DFT results

At the DFT (r2SCAN) level, tetragonal CeMn2Si2 (I4/mmm) shows a log-log slope of magnetic moment versus volume of 0.89 and a bulk modulus of 79.8 GPa.